First-principles data

- V_O + H near the SiO$_{2}$/Si(001) interface, 5.3 Å into the a-SiO$_{2}$ from interface 1: r²SCAN (remark: one site in one model; shallow levels aren't counted) stable charge state at the Si VBM 1 e, stable charge state at the Si CBM 0.00 e
- N on Si's site near the interface of Si3N4 on Si(001), 9.0 Å into the Si from interface 2: HSE (remark: one site in one model; shallow levels aren't counted) stable charge state at the Si VBM 1 e, stable charge state at the Si CBM -1 e
- an O vacancy with added H near the interface of HfO2 on Si(001), 2.7 Å into the amorphous HfO2 from interface 1, the upper (001) face of Si against HfO2: HISS (remark: one site in one model; shallow levels aren't counted; the passivant doesn't stay bonded at the defect; a nearby site is lower; a lower state of another sort isn't counted; includes a wider rearrangement of the stack; its depth differs with its charge) stable charge state at the Si VBM 3 e, stable charge state at the Si CBM 1 e